Sc3Pt2Au (P4/mmm) was studied in r²SCAN, where its length of lattice vector a equals 3.304 Å, its lattice constant c equals 10.03 Å, its mass density equals 10.95 g/cm³ and its avg. NN distance r<sub>NN</sub> equals 2.860 Å.
MgMn<sub>5</sub>SSe<sub>5</sub> (Cm, No. 8) was studied in r²SCAN (remark: not the ground state), where its net magnetic moment μ equals 2.08 μB per atom.
Ga<sub>6</sub>AlN<sub>7</sub> (R3m, No. 160) was studied in GGA-PBEsol, where its lowest optical-branch frequency at the BZ center (negative for an imaginary mode) equals 66.57 cm^-1, its average lattice thermal conductivity at 300 K equals 121.5 W m⁻¹ K⁻¹, its basal-plane (⊥ c) lattice thermal conductivity at T = 300 K equals 138.6 W m⁻¹ K⁻¹, its c-axis κ<sub>lat</sub> at 300 K equals 87.25 W m⁻¹ K⁻¹ and its direction-averaged lattice contribution to the thermal conductivity at 300 K with every element isotopically pure equals 141.2 W m⁻¹ K⁻¹.
Within HSE, L12 Fe3Ga (Pm-3m) is found to have a net magnetic moment μ of 2.05 μB per atom.